## Cu (111), bare, reaction [C2H5S]* + HfCp(NMe2)3 → NMe2* + [C2H5S]Hf(C5H5)(NMe2)2 (HfCp(NMe2)3 = (cyclopentadienyl)tris(dimethylamido)hafnium) at a full inhibitor layer of ethanethiol (bound by EtSH → C2H5S* + ½ H2; 6.1 per nm²), 1.48 nm² cell
r2SCAN+rVV10 results
remark: not checked against measurements; a surface atom is drawn up, over an unknown barrier; the separated products may be too high
overall energy change of reaction from isolated reactants to isolated products: 2.25 eV

## amorphous SiOCN (hydrogen content 11 at.%, cell composition Si<sub>40</sub>O<sub>40</sub>N<sub>18</sub>C<sub>10</sub>H<sub>14</sub>), reaction Si-C + H2O → Si-OH + H-C of one molecule with one Si-C bond, at one 1.88 Å bond picked as typical, with the attacked Si bonded to 2 O, 1 N and 1 C, and the leaving C to 2 H and 2 Si at angles of 106°, 106° and 129° to the bond
transition-state theory on r2SCAN+rVV10 results
remark: not checked against measurements; the glass is a bond-switching model; no tunnelling or back reaction
decadic logarithm of the kinetic prefactor in s⁻¹ with the zero-point vibrational term at 900 °C: 12.0

## *NH<sub>3</sub> → *NH<sub>2</sub> + *H on Mo(110) predosed with bromine to 6.2 atoms nm⁻², 1.12 nm² cell
rev-vdW-DF2 results
remark: this method missed its lab check on clean surfaces' barriers
forward activation barrier from the adsorbed reactant: 1.01 eV
activation energy of the reverse reaction from the separately adsorbed products: 1.61 eV
E<sub>TS</sub>(covered) − E<sub>TS</sub>(clean), both relative to the gas phase: 0.24 eV

## clean (100) surface of TiN, C atom (bonded to 3 H and Al) of intact adsorbed AlMe2Cl, coverage 0.86 per nm²
r2SCAN ΔSCF on r2SCAN+rVV10 geometries results
remark: its lab check passed, but had no case like this
binding energy of the C 1s photoemission line (zero at the Fermi level, calibrated using one measured line): 284.48 eV